Simulation summary

SnGe2SiO8 [No. 5] by DFT (PBE) (remark: doubtful: it includes the strain energy of another functional's geometry) → E_f -1.77 eV atom⁻¹
SnZnTe2 [P-6m2] by PW91 (remark: doubtful: it includes the strain energy of another functional's geometry) → E_f -0.08 eV atom⁻¹
InBN2 [No. 59] by DFT-LDA (remark: doubtful: it includes the strain energy of another functional's geometry) → E_f -0.27 eV atom⁻¹
Ag5AuSn2 [Amm2] by PET-OMat-S (machine-learned potential) → E_f -0.04 eV atom⁻¹
Cd2Si2As3I3 [No. 8] by rev-vdW-DF2 → E_f -0.17 eV atom⁻¹
niobium diselenide (NbSe2), freestanding sheet by optB88-vdW → E_f -0.76 eV atom⁻¹
ordered In0.8Al0.2As [No. 160] by PET-MAD-S 1.6 (machine-learned potential) → E_f -0.41 eV atom⁻¹
antiperovskite La3InC by DFT (PBE) → E_f -0.35 eV atom⁻¹
lithium scandate (LiScO2) [No. 194] by DFT-LDA → E_f -3.18 eV atom⁻¹
TaZrTe4 [No. 10] by r2SCAN+rVV10 → E_f -0.71 eV atom⁻¹
CuCoPtNi [No. 47] by MS2 (remark: doubtful: it includes the strain energy of another functional's geometry) → E_f -0.12 eV atom⁻¹
MgZn2S3 [No. 9] by DFT (PBE) (remark: doubtful: it includes the strain energy of another functional's geometry) → E_f -0.99 eV atom⁻¹